DFT results

crystal  system  theory  remark  result
SiO$_2$(101) (α-cristobalite) with a surface hydroxyl density of 4.9 nm⁻² in the form of single silanols  etch step (*O)3Si(OH) + HF(g) + H2O(g) → (*O)2SiF(OH) + *OH + H2O(g) (HF breaking the Si-O back bond, with H2O as the proton's relay), 1.63 nm² cell  RPBE//r2SCAN+rVV10  r2SCAN+rVV10 missed its lab check on barriers  reaction barrier with respect to the adsorbed reactant 1.40 eV; TS energy relative to separated reactants 0.65 eV; backward barrier from the adsorbed product state 0.24 eV
bare non-crystalline InGaZnO$_4$  Si atom (bonded to 3 C and Cl) of intact adsorbed SiMe3Cl, coverage 0.86 per nm²  PBEsol ΔSCF on r2SCAN+rVV10 geometries  its lab check passed, but had no case like this; one small patch, and a learned potential made the glass; at best metastable, as a reacted form is lower  silicon 2p3/2 ionisation energy referred to the adsorbate-free surface's vacuum level after calibration against a single measured line 107.35 eV